First-principles data

- tetragonal Ir5FeMn3Sc (I41md): DFT (r2SCAN) ρ 14.31 g/cm^3, decomposition energy (negative if stable) 91 meV/atom, electronic density of states at the Fermi level N(E_F) 0.58 per eV per atom
- wolframite-type NbGaO4: HSEsol magnetic moment 0.00 μ_B/atom
- trigonal Cd2CaAs2 (P-3m1): HSEsol magnetic moment 0.00 μ_B/atom
- monoclinic MoNaF4 (P21/c): r²SCAN+U V/N 14.0 Å³/atom
- Rb2OsO4 (I4/mmm): DFT (r2SCAN) shear modulus of elasticity 36 GPa, Young's modulus E 94 GPa
- cubic Tc2HfSb (Fm-3m), face: (1 1 1), rich: Sb: r²SCAN+rVV10 E_surf of the most favourable (111) termination at the Sb-rich extreme 0.85 J m-2, work function of the most stable (111) termination in the Sb-rich limit 4.79 eV
- NaSrP (P-62m): r²SCANh formation energy -1.00 eV per atom
- tetragonal MnThSiN (P4/nmm): DFT (r2SCAN) magnetic moment 0.00 μ_B/atom
- CuMnSe2 (Pna21): DFT (r2SCAN) calculated energy gap 0.00 eV
- Cs2TlWBr6 (Fm-3m): r²SCAN+rVV10 magnetic moment 0.00 μ_B/atom
- orthorhombic CuCaNa2F7 (Cmmm): DFT (r2SCAN) ρ 3.34 g/cm^3, E_coh per atom 4.19 eV per atom
- orthorhombic GdOI (Pmmn): DFT-PBE ρ 5.36 g/cm^3, decomposition energy (negative if stable) 81 meV/atom, E_coh per atom 5.33 eV per atom
- orthorhombic GaIrY (Pnma), spin-unpolarized: DFT (r2SCAN) formation energy -0.93 eV per atom
- monoclinic Na2SrCoP2O8 (P21/c): DFT (r2SCAN) V/N 11.6 Å³/atom
- orthorhombic WFePb2O6 (Pnma): r²SCAN+U+rVV10 formation energy -1.78 eV per atom
- monoclinic MnVP8 (C2): r²SCAN+rVV10 V/N 15.2 Å³/atom